First-principles data

LDA on r2SCAN+rVV10 geometries run on substrate-free ZrO2 film 6 cation layers thick, cut parallel to the (101) plane of the tetragonal P42/nmc crystal, orientation given for a 3.6 × 3.6 × 5.2 Å bulk cell, uncapped, scandium doping in the second cation plane, 2 Sc in place of Zr with 1 oxygen vacancy per 45 Å² cell (remark: the same calculation in r2SCAN+rVV10 missed its lab check; the doped film is only metastable; the doped film is only metastable with the dopants in the middle; includes a rearrangement of a face with the dopants in the middle) finished: scandium segregation energy relative to the mid-slab position, negative values favorable = -0.463 eV per Sc